Simulation summary

rev-vdW-DF2 gives the band of the bend of CH bonded to two C and Zr (the 5th highest in wavenumber of 6 such; 2 modes per cell) at the reacting site after the step O-SiMe3* + ZrCp(NMe2)3 → O-Zr(C5H5)(NMe2)2* + SiMe3(NMe2) (earlier: SiMe3(NMe2) binds at O-H and loses NMe2 as HNMe2) on α-cristobalite SiO2(101) surface with 4.9 single silanol groups per nm² (1.6 nm² surface cell) (remark: such values missed their lab check in r2SCAN+rVV10; the product may have lower forms) a harmonic wavenumber (intensity-weighted mean) of 882 cm-1.